{"formula": "CdSe", "sg": "F-43m", "case": "slip by 1/2[110] on (001), between atomic planes 1.53 Å apart", "xc": "r²SCAN", "remark": "not checked against measurements", "unstable stacking energy, atoms relaxed laterally as well as along the fault normal [mJ/m²]": 1032, "fractional slip displacement at the energy maximum, with lateral as well as normal relaxation": 0.5}
{"formula": "HfZrO4", "sg": "Cmmm", "case": "W interstitial", "xc": "G0W0@r2SCAN + r2SCAN relaxation energies", "remark": "a lower state may be missing; spin-orbit coupling matters here, and is left out; less sure for a partly filled d or f shell; the host's gap may be too narrow; not converged with the cell's size; not checked against measurements", "(+/0) CTL above the VBM [eV]": 4.07, "(0/2-) CTL above the VBM [eV]": 4.87}
{"formula": "the reaction CHCH2OH* → CCH2OH* + H* on Ir(111)", "xc": "RPBE//rev-vdW-DF2", "remark": "not checked against measurements", "reaction energy relative to isolated adsorbed species, without coadsorbate interactions [eV]": -0.60}
{"formula": "SiHMe3 adsorbed on bare bixbyite In2O3(111)", "case": "molecular adsorption, coverage 0.56 nm⁻²", "xc": "r2SCAN+rVV10", "remark": "not checked against measurements; at best metastable, as a reacted form is lower in r2SCAN+rVV10", "E_ad (negative values indicate attraction to the surface) [eV]": -0.83}
{"formula": "zinc-blende SiGe", "case": "H interstitial, alloy with ordered site occupancies, in the most stable geometry found along its diffusion pathway", "xc": "GGA-PBEsol", "remark": "not checked against measurements", "lowest eigenvalue of the elastic dipole tensor in charge state -1, with the Fermi level at the VBM (positive for lattice expansion) [eV]": -1.0, "intermediate principal value of the elastic dipole tensor (positive = expansive) for charge state -1, Fermi level at the VBM [eV]": 0.8, "largest eigenvalue of the defect force-dipole tensor at charge -1, with the Fermi level at the valence band edge (positive when the defect expands the lattice) [eV]": 0.8}
{"formula": "wurtzite GaN with Gd on 8.33% of the cation sites", "case": "(0001) film at 0% biaxial strain, one quasi-random Ga44Gd4N48 cell, single domain", "xc": "r²SCAN", "remark": "not checked against measurements", "stress-form piezoelectric constant (e33) [C m⁻²]": 0.98, "stress-form piezoelectric constant (e31) [C m⁻²]": -0.46, "stress-form piezoelectric constant (e15) [C m⁻²]": -0.29, "piezoelectric stress constant e31,f of a clamped thin film [C m⁻²]": -0.77}
{"formula": "the gas-phase dissociation Zn(OH)(hfac) → Zn(OH) + hfac", "case": "hfac: hexafluoroacetylacetonato", "xc": "r2SCAN-D4//ωB97X-D3(BJ)", "remark": "not checked against measurements", "0 K bond dissociation energy [eV]": 4.20}
{"formula": "the gas-phase reaction SiF3Cl → SiF3 + Cl", "xc": "PBE0-D3(BJ)", "bond dissociation enthalpy (BDE) at 298 K [kJ mol⁻¹]": 478.7, "reaction entropy at 298 K and 1 bar [J/(mol K)]": 141}